hydrogen interstitial defect in amorphous In-Al-Zn oxide of metal composition In:Al:Zn = 3:1:2 by HSE06 (relaxed in HSE06) + transition-state theory with r2SCAN prefactors (remark: a learned potential made the glass; the activation energy is too high, to judge by measurements on In-Ga-Zn oxides) -> standard deviation across samples of the Arrhenius activation energy of defect diffusion, charge state +1, 100 to 400 °C 0.16 eV